{"compound": "gas-phase reaction Sr(C5Me5)2 + H2O → Sr(C5Me5)(OH) + C5Me5H", "method": "PBE0-D3(BJ)", "remark": "not checked against measurements", "ΔrH(298 K) [kJ/mol]": 47.5, "reaction entropy ΔSr (298 K, 1 bar) [J/(mol K)]": 26}